We ran PBEsol on the RhTaO₄ (001) surface in P2/c (5.1 Å thick film) and found that its electron affinity is 5.59 eV.

When Cd₃HgSe₂Te₂ in Amm2 is calculated with TASK, the computed largest spacing between adjacent energy levels near the Fermi level is 0.966 eV and the computed ε(lowest unoccupied) − ε(highest occupied) is 0.966 eV.

We ran HSEsol on a 2D form of AuPS₂ in Pm (1 layer thick) (remark: doubtful) and found that its electron affinity is 3.72 eV.

When W_Nb (site 3 of 3) in Ti₂Nb₄N₃ in Cm (1/12 substitution) is calculated with r2SCAN+SOC (remark: doubtful: it includes the strain energy of another functional's geometry), the substitution energy E_sub is 1.04 eV.